Al2Lu [Fd-3m], oxygen-vacancy pair (O_i–V_Al) / LAK + defect scattering theory (remark: not checked against measurements) / residual resistivity per atomic percent in the dilute limit 36.1 μΩ cm per at.%
SiY [Cmcm], oxygen-vacancy pair (O_i–V_Y), in a hole beside the vacant site / LAK + defect scattering theory (remark: not checked against measurements; probably only metastable against splitting into two defects) / direction-averaged residual resistivity per atomic percent in the dilute limit 77.7 μΩ cm per at.%
Ni2Si [Pnma], oxygen-vacancy pair (O_i–V_Ni), 4c-site Ni vacancy, first neighbor Si at 2.32 Å / LAK + defect scattering theory (remark: not checked against measurements) / direction-averaged residual resistivity per atomic percent in the dilute limit 27.9 μΩ cm per at.%
CoSi2 [Fm-3m], added Sb atom, kick-out configuration on an Si site / LAK + defect scattering theory (remark: not checked against measurements; less reliable, as a host atom has left its site; probably only metastable against splitting into two defects) / residual resistivity per atomic percent in the dilute limit 16.3 μΩ cm per at.%